First-principles data

When an Os dopant on a Ga site in cubic gallium arsenide (lowest-energy configuration for each charge state) is calculated with r²SCAN, the relaxation volume in charge state 0 is -2.0 Å³, the min. slope of formation energy vs. (001) biaxial tensile strain across orientational variants of the defect, charge 0 is -22 meV/%, the maximum dE_f/dε over defect orientations for biaxial tensile strain in the (001) plane, charge state 0 is 26 meV/%, the strain derivative of the defect formation energy for uniaxial stress along [110] (tensile strain positive), charge state 0, minimum over defect orientations is -40 meV/% and the strain derivative of the defect formation energy for uniaxial stress along [110] (tensile strain positive), charge state 0, maximum over defect orientations is 18 meV/%.